{"formula": "a-InGaZnO4 (cooling rate 270 K/ps)", "case": "O atom (bonded to 1 Ga and 3 Zn at 1.95 to 2.15 Å), undefected host, quenched structure no. 5", "xc": "HSE06 on r2SCAN geometries", "remark": "such values missed their lab check; a learned potential made the glass", "nuclear quadrupole coupling constant C_Q of ¹⁷O [MHz]": -3.25}